Simulation summary

compound  symmetry  functional  result
MoNiP2  Pnma  DFT-r2SCAN  imaginary part of the interband dielectric function at 3 eV 14; imaginary part of the interband dielectric function at 5 eV 15
Zr₂Cr₄Si₅  No. 72  DFT-r2SCAN  imaginary part of the interband dielectric function at 0.5 eV 55; imaginary part of the interband dielectric function at 0.75 eV 41; imaginary part of the interband dielectric function at 1 eV 35; imaginary part of the interband dielectric function at 1.25 eV 28; imaginary part of the interband dielectric function at 1.5 eV 25; imaginary part of the interband dielectric function at 2 eV 21
Mg2In  P-1  DFT-r2SCAN  imaginary part of the interband dielectric function at 0.5 eV 116; imaginary part of the interband dielectric function at 0.75 eV 61; imaginary part of the interband dielectric function at 1 eV 39; imaginary part of the interband dielectric function at 1.25 eV 49; imaginary part of the interband dielectric function at 1.5 eV 42; imaginary part of the interband dielectric function at 2 eV 18
Mg₂PdCu  No. 123  DFT-r2SCAN  imaginary part of the interband dielectric function at 0.5 eV 46; imaginary part of the interband dielectric function at 0.75 eV 34; imaginary part of the interband dielectric function at 1 eV 14; imaginary part of the interband dielectric function at 1.25 eV 7.7; imaginary part of the interband dielectric function at 1.5 eV 5.1; imaginary part of the interband dielectric function at 2 eV 6.4
Y2MgIr  P4/mmm  DFT-r2SCAN  imaginary part of the interband dielectric function at 3 eV 9.4; imaginary part of the interband dielectric function at 5 eV 10
Ta4Cr3Fe  Pmmm  DFT-r2SCAN  imaginary part of the interband dielectric function at 3 eV 26; imaginary part of the interband dielectric function at 5 eV 16
Ti₄WCo₅  No. 123  DFT-r2SCAN  imaginary part of the interband dielectric function at 0.5 eV 58; imaginary part of the interband dielectric function at 0.75 eV 26; imaginary part of the interband dielectric function at 1 eV 18; imaginary part of the interband dielectric function at 1.25 eV 18; imaginary part of the interband dielectric function at 1.5 eV 15; imaginary part of the interband dielectric function at 2 eV 20
Nb₈Sn₂Ge  No. 12  DFT-r2SCAN  imaginary part of the interband dielectric function at 0.5 eV 62; imaginary part of the interband dielectric function at 0.75 eV 54; imaginary part of the interband dielectric function at 1 eV 43; imaginary part of the interband dielectric function at 1.25 eV 35; imaginary part of the interband dielectric function at 1.5 eV 32; imaginary part of the interband dielectric function at 2 eV 28
Ru₂As₃  No. 12  DFT-r2SCAN  imaginary part of the interband dielectric function at 3 eV 17; imaginary part of the interband dielectric function at 5 eV 16
Y6As5P  C2/m  DFT-r2SCAN  imaginary part of the interband dielectric function at 0.5 eV 0.72; imaginary part of the interband dielectric function at 0.75 eV 0.28; imaginary part of the interband dielectric function at 1 eV 5.6; imaginary part of the interband dielectric function at 1.25 eV 10; imaginary part of the interband dielectric function at 1.5 eV 12; imaginary part of the interband dielectric function at 2 eV 10
HfPd4Pt4  I4/mmm  DFT-r2SCAN  imaginary part of the interband dielectric function at 3 eV 16; imaginary part of the interband dielectric function at 5 eV 6.5
La₆BiAs₅  No. 12  r2SCAN+rVV10  imaginary part of the interband dielectric function at 3 eV 9.6; imaginary part of the interband dielectric function at 5 eV 8.5